Simulation summary

Calculations on the gas-phase ligand exchange WH3(O)Cl + BH3 → WH4(O) + BH2Cl with collision-limit rate theory on r²SCAN-D4//ωB97X-D3(BJ) (remark: not checked against measurements; no saddle was found, and the real rate may be far lower; the pair may be trapped as a complex) yield a log10 of an upper bound on the rate constant in cm³ molecule⁻¹ s⁻¹ (100 °C, high-pressure limit) of -22.4, a log10 of an upper bound on the rate constant in cm³ molecule⁻¹ s⁻¹ (200 °C, high-pressure limit) of -19.4, a log10 of an upper bound on the rate constant in cm³ molecule⁻¹ s⁻¹ (300 °C, high-pressure limit) of -17.5 and a log10 of an upper bound on the rate constant in cm³ molecule⁻¹ s⁻¹ (400 °C, high-pressure limit) of -16.1.

Calculations on a Si dangling bond (backed by two Si and one Ge, a centre of the Pb family) near the interface of SiO2 on pseudomorphic Si0.5Ge0.5(001) with the in-plane lattice constant of Si (0.9 Å into the Si0.5Ge0.5 from interface 1, total charge 0, reaction: Si-F + H2O → Si-OH + HF) with HSE (remark: one path at one site in one model; the reactants have a lower arrangement; not checked against measurements) yield a forward barrier of 0.85 eV and a reaction energy (final less initial state) of -0.11 eV.

With LC-ωPBE-D3(BJ)/SMD//B3LYP-D4, we obtain for aqueous Si–N bond breaking in Si(NH2)(OH)2–NHSiH3 (model cluster for silicon nitride) by the HO2⁻ ion without breaking its O–O bond (3 added explicit waters, c(etchant) = 1 mol/L, along the associative path) (remark: this method missed its lab check; the change with temperature is unreliable; a deeper minimum may come first, from which it would be higher; ωB97M-V's Si-N barriers are far below those from measured etch rates) a log10 of the Eyring rate per bond in s⁻¹ (80 °C, 1 mol/L of etchant) of 5.4.

Calculations on a vacancy of Al in θ-Al2O3 in C2/m (on the Al site with 4 O neighbours at a mean 1.77 Å, net spin 3 μB at charge +2 and 2 μB at charge +1) with HISS (remark: the same atoms are lower as another defect; the spin is unsure) yield a mass-weighted displacement ΔQ between the charge states (+2/+1) of 1.96 amu^½ Å and a largest displacement of an atom between the charge states (+2/+1) of 0.20 Å.

Calculations on the initial complex formed between Mo(OH)3Cl and H2O in the gas phase before protolytic cleavage to Mo(OH)4 and HCl (spin triplet) with ωB97X-D3(BJ) yield a Mo-Cl distance (bond that the reaction breaks) of 2.30 Å, a Mo-Cl Mayer bond order (bond that the reaction breaks) of 0.90, a H-O distance (bond that the reaction breaks) of 0.97 Å, a H-O Mayer bond order (bond that the reaction breaks) of 0.95, a Mo-O distance (bond that the reaction forms) of 2.28 Å and a Mo-O Mayer bond order (bond that the reaction forms) of 0.33.

Calculations on the complex formed by Al at the Zr position and Ti at the Hf position (Al_Zr–Ti_Hf) in ordered Hf0.5Zr0.5O2 in Pc (ordered phase of the alloy, minimum-energy defect configuration at each q) with HSE (remark: the supercell may bias an open shell's anisotropy; a doubtful electronic state; its two charges lie on unlike sites or axes; it may have changed its form; not checked against measurements) yield a transition level above the valence band top at a hydrostatic volume change of -1.5% (-1/-2) of 4.039 eV.

With r²SCAN, we obtain for Fe on Ga's site at the Sb core of the 90° Shockley partial in GaSb in F-43m (Burgers vector 1/6⟨112⟩, line along ⟨110⟩, glide plane (111), core structure: glide set, with the double-period reconstruction, one defect per 17.3 Å of line) (remark: not checked against measurements) a most stable charge state (at the core, Fermi level at mid-gap) of -1 e, a most stable charge state (in the bulk, Fermi level at mid-gap) of -1 e and a transition level above the bulk valence band (0/-1, in the bulk) of 0.12 eV.

With rev-vdW-DF2, we obtain for the reaction cyclo[CH2CH2CH2CHCH2CH2CHCH]* → cod* + H* on Al/Cu-terminated η2-CuAl(001) (axes b < c < a) (cod: 1,5-cyclooctadiene) a C-H distance in the transition state (breaking bond) of 2.00 Å, a magnitude of the transition state's imaginary frequency (rigid slab) of 347 cm-1, a net Bader charge on the adsorbate in the transition state of -1.75 e and a zero-point correction to the forward barrier of -0.16 eV.

With optB88-vdW//rev-vdW-DF2, we obtain for the SiH3SiH2* fragmentation step giving SiH3* + SiH2* on a Ti5Si3(0001) slab with an Si/Ti mixed termination (remark: the same calculation in rev-vdW-DF2 missed its lab check; the program warned about an electronic state; an earlier saddle may be higher) an activation barrier from the adsorbed reactant of 0.60 eV.

Calculations on antipolar orthorhombic (Pbca) ZrO2 doped with 6.25 cat.% La, charge-compensated by oxygen vacancies on 1.56% of the O sites (film constrained in plane to the (001) net of the polar phase, biaxially strained by +1%, own lowest-energy orientation, alloy modeled by one Zr30La2O63 SQS) with r²SCAN+rVV10 yield an effective coordination number of La of 6.5, a mean bond length of La of 2.397 Å, an effective coordination number of Zr of 6.7, a mean bond length of Zr of 2.153 Å, an effective coordination number of O of 3.4 and a mean bond length of O of 2.157 Å.

Calculations on the V_Ti–Cl complex in RuTi in Pm-3m (Cl adjacent to 8 Ru and 5 Ti, including the cost of creating the Ti vacancy, relative to gas-phase Cl2 and pure titanium) with PBEsol on rescaled r²SCAN geometries (remark: not checked against measurements) yield a solution energy (without zero-point energy) of 4.24 eV and a solution energy (with zero-point energy from r2SCAN) of 4.26 eV.

With binary-encounter-Bethe (BEB) theory on G0W0 levels//ωB97X-D3(BJ), we obtain for gaseous MoClBr (name: bromochloromolybdenum) (remark: not checked against measurements) an electron-impact ionization rate coefficient (Maxwellian electrons, kT = 2 eV) of 5.7e-16 m³/s, an electron-impact ionization rate coefficient (Maxwellian electrons, kT = 3 eV) of 4.3e-15 m³/s, an electron-impact ionization rate coefficient (Maxwellian electrons, kT = 5 eV) of 2.5e-14 m³/s and an electron-impact ionization rate coefficient (Maxwellian electrons, kT = 10 eV) of 1.1e-13 m³/s.

Calculations on the complex formed by Mg at the Si position and an interstitial K atom (Mg_Si–K_i) in alpha-quartz SiO2 in P3_221 (charge 0, spin 1/2, about C1 symmetry, nucleus: O with 2 Si at 1.62 Å, 2.54 Å from the atom with the most spin) with r²SCAN on HSE06 geometries (remark: HSE06, which gave the structure, may spread the hole too far; in a test radical the isotropic part was over 25% off the all-electron value) yield an isotropic ¹⁷O hyperfine coupling a of -9.69 MHz and an axial ¹⁷O hyperfine coupling b (A∥ = a + 2b) of -9.32 MHz.

With HSE06 on r²SCAN geometries, we obtain for an O atom (bonded to 1 Ga and 3 Zn; 3.46 Å from the defect) at interstitial H (charge +1; as a hydroxyl; nearest metals Zn at 2.4 Å, Ga at 2.5 Å, Zn at 2.6 Å, Zn at 2.6 Å and Zn at 2.8 Å) in amorphous Ga-Zn-O with Ga:Zn = 1:5 (remark: such values missed their lab check; a learned potential made the glass; includes a lasting rearrangement of the glass) a quadrupole coupling C_Q of ¹⁷O of 2.89 MHz.

With PBEsol with a finer k-mesh on r²SCAN+rVV10 geometries, we obtain for a short-circuited Pt(001)/PbZr0.5Ti0.5O3(001)/Pt(001) capacitor with a tetragonal P4mm film (16 cation planes thick, ending in (Zr,Ti)O2 below and PbO above, ordered alloy, fcc Pt strained to fit the film, abrupt single-domain model, polarized toward the top interface) (remark: the same calculation in HSE06 missed its lab check) an electron barrier (interface that the polarization points away from) of 1.27 eV, an electron barrier (interface that the polarization points toward) of 1.03 eV, a hole barrier (interface that the polarization points away from) of 1.12 eV and a hole barrier (interface that the polarization points toward) of 1.37 eV.

With HSE06 on r²SCAN geometries, we obtain for an O atom (of a hydroxyl; neighbours Ga at 2.05 Å (which has 3 O), Zn at 2.08 Å (4 O), Ga at 2.15 Å (5 O); H at 0.967 Å; 0.97 Å from the defect) at interstitial H (charge -1; as a hydroxyl; nearest metals Ga at 2.5 Å, Ga at 2.6 Å, Zn at 2.6 Å, Zn at 2.9 Å and Zn at 3.4 Å) in amorphous Ga-Zn oxide (Ga:Zn = 1:1) (remark: such values missed their lab check; a learned potential made the glass; metals trap two of the electrons; includes a lasting rearrangement of the glass) a quadrupole coupling C_Q of ¹⁷O of -6.63 MHz and a field-gradient asymmetry η of 0.22.

With HSE06 on r²SCAN+rVV10 geometries, we obtain for monoclinic P21/c Hf0.5Zr0.5O2 with 12.5% cation-site Ga doping and 3.12% of O sites vacant for charge compensation (film constrained in plane to the (111) net of the polar phase, biaxially strained by 0%, own lowest-energy orientation, alloy modeled by one Hf14Zr14Ga4O62 SQS) (remark: not checked against measurements; the monoclinic phase is strongly distorted) a highest filled level relative to the polar Pca21 film's (aligned at the anions) of 0.04 eV and a lowest empty level relative to the polar Pca21 film's (aligned at the anions) of -0.08 eV.

Calculations on H2O2* → 2 OH* over rhodium(111) bearing 1.9 (EtCp) per nm² (slab area 1.57 × 10⁻¹⁴ cm² per cell) with RPBE//rev-vdW-DF2 yield an activation barrier from the adsorbed reactant of 0.37 eV and a reverse activation barrier from the separately adsorbed products of 2.54 eV.

Calculations on interstitial Ni at the Ga core of the Frank partial of vacancy type in GaAs in F-43m (Burgers vector 1/3⟨111⟩, line along ⟨110⟩, fault plane (111), lowest core structure found, one defect per 16.0 Å of line) with r²SCAN (remark: this method missed its lab check in Si; includes the potential of a charged line, which depends on the cell) yield a binding energy to the dislocation (positive if they attract, Fermi level 0.09 eV above the valence band) of 1.15 eV and a binding energy to the dislocation (positive if they attract, Fermi level 0.85 eV above the valence band) of 0.96 eV.

Calculations on polar orthorhombic (space group No. 29) Hf0.5Zr0.5O2 with Ca on 3.12% of cation sites, compensating V_O on 1.56% and uncompensated V_O on 1.56% of O sites (stress-free, Zr16Hf15CaO62 SQS supercell, one configuration) with GGA-PBEsol (remark: not checked against measurements) yield a Hill bulk modulus of 209 GPa and a Hill shear modulus of 99 GPa.

With r²SCAN, we obtain for the complex formed by Zr at the Sc position and Zr at the Sc position (Zr_Sc–Zr_Sc) in cubic Sc2O3 in Ia-3 (defect charge -2, Sc site with CN = 6, host d(Sc–O) = 2.08–2.16 Å) (remark: such values missed their lab check) an initial-state O 1s binding-energy shift from the perfect crystal (one atom 3.6 Å from the defect's centre) of -0.57 eV, an initial-state O 1s binding-energy shift from the perfect crystal (one atom 3.8 Å from the defect's centre) of -0.32 eV, an initial-state O 1s binding-energy shift from the perfect crystal (one atom 4.1 Å from the defect's centre) of -0.60 eV and an initial-state O 1s binding-energy shift from the perfect crystal (one atom 5.1 Å from the defect's centre) of -0.60 eV.

With r²SCAN on HSE06 geometries, we obtain for Sc at the Mg position (Sc_Mg) in periclase (MgO) (charge 0, spin 1/2, about D4h symmetry, nucleus: O with 6 Mg at 2.09 to 2.11 Å, 4.71 Å from the atom with the most spin, mean of 8 alike) (remark: a mean over unlike nuclei or directions; another electronic state than HSE06's; not a gapped ground state in this method; in a test radical the isotropic part was over 25% off the all-electron value) an isotropic ¹⁷O hyperfine coupling a of -6.98 MHz and an axial ¹⁷O hyperfine coupling b (A∥ = a + 2b) of -0.06 MHz.

With GGA-PBEsol, we obtain for the band of the Mo-O stretch of O bonded to Mo (the higher in wavenumber of 2 such; one mode per cell) at the reacting site after the step O-H* + MoOCl4 → O-MoOCl3* + HCl on HfO2(-111) (monoclinic, hydroxylated, terminal OH 2.3/nm², bridging OH 2.3/nm²) (computational cell 1.3 nm² in area) (remark: not checked against measurements; other bonds also changed, which the equation doesn't show; the product may have lower forms; rough, from few k-points) an infrared intensity (per cell, summed over both in-plane directions) of 40 km/mol.

With r²SCAN ΔSCF on r²SCAN+rVV10 geometries, we obtain for a Zr atom (bonded to 4 Cl, and to O of the surface) of intact adsorbed ZrCl4 on β-Si3N4(0001) slab terminated by 6.0 OH and 6.0 NH per square nanometer of surface (θ = 0.67 nm⁻²) (remark: not checked against measurements; the surface is metastable, as it has a lower form; a bond of the surface opens; less sure for a transition metal in a compound) a core-level Zr 3d5/2 binding-energy shift (relative to Zr bonded to 4 Cl in gaseous ZrCl4) of -1.29 eV, an initial-state part of the Zr 3d5/2 shift (relative to Zr bonded to 4 Cl in gaseous ZrCl4) of -0.31 eV and a final-state (screening) part of the Zr 3d5/2 shift (relative to Zr bonded to 4 Cl in gaseous ZrCl4) of -0.98 eV.